First-principles data

## complex of one oxygen vacancy and one added nitrogen atom near the boundary between an amorphous Al2O3 film and bixbyite-phase In2O3(001), in bixbyite In2O3, 4.7 Å from interface 1
HSE06 results
remark: one site in one model; this method missed its lab check
+3/+2 transition level above the VBM of bixbyite In2O3: 1.36 eV
+2/0 transition level above the VBM of bixbyite In2O3: 1.60 eV
0/-1 transition level above the VBM of bixbyite In2O3: 1.88 eV